First-principles data

Formula  System  Theory  Remark  Bader charge of the reacting Zn atom at the transition state [e]  Bader charge of the reacting F atom at the transition state [e]  Bader charge of the reacting Si atom at the transition state [e]  Bader charge of the reacting I atom at the transition state [e]
fluorine-passivated wurtzite ZnO(10-10) with 11.9 fluorine atoms per nm²  ligand transfer F* + SiI(CH3)3 → I* + SiF(CH3)3, which hands I to a top Zn atom (originally bonded to 4 F and 1 O), cell area 1.34 nm²  r2SCAN+rVV10  the surface is metastable, as it has a lower form  1.40  -0.82  2.79  -0.41